First-principles data

compound  space group  case  functional  lattice constant a [Å]  lattice constant c [Å]  density [g/cm³]  mean distance to the nearest neighbour [Å]  shortest distance from Br to its first shell of neighbours [Å]  mean transverse strain [%]
Ag2SnGeBr6  No. 146  -3% axial strain in the [0001] direction  DFT-HSE06  7.537  20.19  4.447  2.673  2.555  0.606